Calculations on Ga replacing Ge (next to 6 Ge, 2 Ti and 4 W) in WTiGe2 (Pmm2) (Ga doping level: 6.25%) with r2SCAN yield a density of states within about 0.4 eV of the Fermi energy of 0.420 states/eV per atom.